Simulation summary

With rev-vdW-DF2, we obtain for CH2CHCH adsorbed on Al/Ni-terminated NiAl(110) precovered with 6.4 Al(CH3) per nm² (0.94 nm² cell) (remark: the layer rearranges into a higher form than its reference, and a lower one may exist; an adsorbed state may be short-lived) a shortest bond from adsorbate C to surface Al of 2.02 Å, a shortest bond from adsorbate C to surface Ni of 2.07 Å, a shortest bond from adsorbate H to surface Ni of 1.75 Å, a longest C-H bond length within the adsorbate of 1.16 Å and a longest C-C bond length within the adsorbate of 1.48 Å. With one-shot HSE06 on r2SCAN+rVV10 orbitals and geometries, we obtain for a free-standing rock-salt (Fm-3m) AlN(110) slab with 7 cation layers (clean surface) (remark: not checked against measurements; the k-mesh can miss a band edge) an ionisation energy (mean of both faces) of 5.37 eV, an electron affinity (mean of both faces) of 3.08 eV and a calculated band gap (counting any surface states) of 2.29 eV. With ωB97M-V//ωB97X-D3(BJ), we obtain for the gas-phase dissociative ionization e⁻ + Ga(OMe)3 → Ga(OMe)2⁺ + OCH3 + 2 e⁻ (remark: not checked against measurements) a thermochemical threshold energy at 0 K of 11.04 eV. With CCSD(T)//ωB97X-D3(BJ), we obtain for the reaction SiHFBr(g) + e⁻ → SiFBr⁺(g) + H(g) + 2e⁻ (remark: not checked against measurements) a thermochemical threshold energy at 0 K of 11.75 eV. Calculations on the reaction La* + 3 F* + 3 C2H6(g) → La vacancy + La(C2H5)3(g) + 3 HF(g) at a top La atom (originally bonded to 9 F) on (0001) facet of LaF3 (simulation cell with a 1.33 nm² cross-section parallel to the surface) with RPBE//r2SCAN+rVV10 (remark: r2SCAN+rVV10 missed its lab check on which materials etch) yield an overall reaction energy per atom removed of 11.51 eV. Calculations on (O2)_i in amorphous In–Ga–Zn–O (In:Ga:Zn = 1:3:2) (averaged over sites bordering voids) with HSE06 (remark: a learned potential made the glass; not checked against measurements, and a related check on crystals missed) yield a transition level below conduction band (0/-2) of 0.72 eV, a transition level below conduction band (0/-1) of 0.78 eV and a transition level below conduction band (-1/-2) of 0.66 eV. With r2SCAN+rVV10, we obtain for Ce-doped t-HfO2 (P42/nmc, 6.25% Ce on cation sites) (epitaxial constraint: polar phase (001), biaxial strain 0%, orientation of lowest energy for this phase, 1 SQS, Hf30Ce2O64) a volume per cation site of 33.59 Å³ and a mean in-plane stress (positive if tensile) of 0.8 GPa. With ωB97M-V//ωB97X-D3(BJ), we obtain for the gas-phase dissociation CHCl2I⁺ → CHCl2 + I⁺ (remark: not checked against measurements) a dissociation energy at 0 K of 2.38 eV.